{"formula": "Zn2MgS3", "sg": "P3m1", "case": "P = 1 GPa", "xc": "r2SCAN-L", "average volume per atom [Å^3/atom]": 20.3}
{"formula": "MoV", "sg": "Pm-3m", "xc": "rSCAN", "formation energy per atom [eV/atom]": -0.13}
{"formula": "Cd2La4SrBaO10", "sg": "I422", "case": "lattice parameters set to BaSrLa4Zn2O10 values", "xc": "GGA-PBEsol", "frequency of the lowest Γ-point optical mode (negative values denote imaginary frequencies) [cm-1]": 15.12, "average ε∞": 5.062, "static refractive index n(0) averaged over directions": 2.250, "signed birefringence (nε − nω)": -0.029}
{"formula": "Cd3Zn2Se3STe", "sg": "Cm", "case": "+2% uniaxial strain along [010], other dimensions held", "xc": "r2SCAN meta-GGA", "frequency of the lowest Γ-point optical mode (negative values denote imaginary frequencies) [cm-1]": 34.80}